Calculated properties

With DFT (r2SCAN), we obtain for Ni₃MoTe₄ (space group P4̄3m, no. 215) an Im ε_inter at ħω = 0.5 eV of 16, an Im ε_inter at ħω = 0.75 eV of 9.5, an Im ε_inter at ħω = 1 eV of 7.9, an Im ε_inter at ħω = 1.25 eV of 11, an Im ε_inter at ħω = 1.5 eV of 19 and an Im ε_inter at ħω = 2 eV of 19.